Simulation summary

KHS (space group Pmc21) | GGA-PBEsol | lattice constant a 8.440 Å | lattice constant b 4.632 Å | lattice constant c 9.252 Å
TeAsCl (space group P6_3mc) | r²SCAN+D3(BJ) | lattice constant a 3.888 Å | lattice constant c 12.27 Å | density 4.919 g/cm³ | mean distance to the nearest neighbour 2.763 Å | mean spacing of the layers 6.136 Å
Cr2Co (space group I4/mmm) | r²SCAN | lattice constant a 2.423 Å | lattice constant c 11.12 Å
delta-FeAl3Si2 (space group Pbcn), point defect Mo_{Fe}, 1 in 4 | r²SCAN | lattice constant a 6.139 Å | lattice constant b 6.144 Å | lattice constant c 9.435 Å | mean distance from the doped site to its 10 nearest neighbours 2.553 Å | change in volume per atom 4.281 %
In4S3Se3 (space group C2) | r²SCAN | lattice constant a 11.73 Å | lattice constant b 6.765 Å | lattice constant c 7.235 Å
NbRhCuIn (space group F-43m) | r²SCAN | lattice constant a 6.321 Å
CrGaB2O6 (space group R-3) | r²SCAN | lattice constant a 4.584 Å | lattice constant c 14.25 Å
BaPbSn2O6 (space group Pmm2), point defect La_{Ba}, 1 in 4 | r²SCAN | lattice constant a 4.140 Å | lattice constant b 8.252 Å | lattice constant c 4.138 Å | mean distance from the doped site to its 12 nearest neighbours 2.786 Å | change in volume per atom 1.508 %